Calculated properties

[r2SCAN+rVV10] Si4BC4P (R3m, rhombohedral): bulk modulus = 213 GPa
[r2SCAN] Ti3ZrCa4Si4O20 (P-1, triclinic): ε_elec from r2SCAN = 3.89
[HSE06] Ru2CaH6 (Pnma, orthorhombic): net magnetization = 0.00 Bohr magnetons per atom
[r2SCAN] Zr6Mg2CN7 (Fm-3m, cubic): ρ = 6.19 g cm⁻³, decomposition energy (negative if stable) = -11 meV per atom, cohesive energy per atom = 6.62 eV atom⁻¹, N(EF) = 0.14 per eV per atom